First-principles data

According to r2SCAN, SrAl4S7 in #15 (uniaxial [010] strain of -1%) has a largest Sr–ligand distance in the first coordination shell of 3.376 Å and a mean ε_trans of 0.198 %.
According to r2SCAN, strontium scandate in #40 has a largest Sr–ligand distance in the first coordination shell of 2.740 Å.
According to r2SCAN, strontium aluminate in #5 (biaxial ε∥ = +0.75%, (010) plane) has a largest Sr–ligand distance in the first coordination shell of 2.711 Å and an out-of-plane strain normal to (010) of -0.660 %.
At the r2SCAN level, Ra2SrCaBr8 in C2/m (+2% uniaxial strain along [010]) shows a largest Sr–ligand distance in the first coordination shell of 3.318 Å.
According to HSE06, Sr2Bi2O7 in #74 (biaxial ε∥ = -0.5%, (010) plane) has a largest Sr–ligand distance in the first coordination shell of 2.947 Å and an out-of-plane strain normal to (010) of 0.441 %.
At the r2SCAN level, strontium stannate in #63 (uniaxial [100] strain of -1.6%) shows a largest Sr–ligand distance in the first coordination shell of 2.640 Å and a mean ε_trans of 0.271 %.
According to r2SCAN, Sr3Ca3CoCu2Al3 in Cm (at 2 GPa) has a largest Sr–ligand distance in the first coordination shell of 3.335 Å and a change in cell volume of -7.064 %.
According to r2SCAN, SrCu3O4 in #65 (uniaxial [010] strain of -1%) has a largest Sr–ligand distance in the first coordination shell of 2.636 Å and a mean ε_trans of 0.300 %.